DFT results

At the hybrid DFT (HSE06) level, an interstitial cobalt atom (Coᵢ) in monoclinic HfO₂ (net spin 2 μB at charge +1 and 1 μB at charge 0, in a metastable form at charge 0) (remark: such energies were too low in their lab check) shows a vertical absorption energy for exciting an electron from the defect at charge 0 to the conduction band of 1.99 eV.